According to MACE-MPA-0+D3(BJ) (machine-learned potential), GePTe3 (R-3) has a heat of formation of 0.09 eV atom⁻¹.
At the mBEEF level, the scandium vanadium aluminum oxide Sc2VAlO6 (#146) (remark: doubtful: it includes the strain energy of another functional's geometry) shows a heat of formation of -3.34 eV atom⁻¹.
At the DFT-r2SCAN level, intermetallic AgAuSn8 (#21) shows a heat of formation of 0.08 eV atom⁻¹.
According to DFT-PBEsol, the zirconium tantalum silicide ZrTa3Si2 (#42) has a heat of formation of -0.64 eV atom⁻¹.
According to DFT-PBEsol, La2LuAg (I4/mmm) has a heat of formation of -0.11 eV atom⁻¹.
According to SCAN+rVV10, the silver aluminum zirconium selenide AgAlZrSe4 (#82) (remark: doubtful: it includes the strain energy of another functional's geometry) has a heat of formation of -0.88 eV atom⁻¹.
According to DFT-HSE06, intermetallic Nb5Au3 (#123) has a heat of formation of -0.12 eV atom⁻¹.
At the DFT (LDA) level, PbBiAsSe5 (#2) (remark: doubtful: it includes the strain energy of another functional's geometry) shows a heat of formation of -0.13 eV atom⁻¹.
At the DFT-r2SCAN level, L21 MnIr2Ga shows a heat of formation of -0.52 eV atom⁻¹.
At the DFT-PBEsol level, CsMgIrCl6 (P312) shows a heat of formation of -1.36 eV atom⁻¹.
At the DFT-r2SCAN level, Sr2RhCoSi2 (P-4m2) shows a heat of formation of -0.63 eV atom⁻¹.
At the DFT-PBEsol level, the potassium thallium ruthenium fluoride KTlRuF6 (#216) shows a heat of formation of -2.05 eV atom⁻¹.
At the DFT-HSE06 level, La5As4Bi (R-3m) (remark: doubtful: it includes the strain energy of another functional's geometry) shows a heat of formation of -1.72 eV atom⁻¹.
At the DFT-PBEsol level, Co7Au (Fm-3m) shows a heat of formation of 0.14 eV atom⁻¹.
According to DFT-HSE06, intermetallic La2Pd (#166) (remark: doubtful: it includes the strain energy of another functional's geometry) has a heat of formation of -0.52 eV atom⁻¹.
According to DFT-PBEsol, Cs2HfF4Cl2 (#12) has a heat of formation of -3.01 eV atom⁻¹.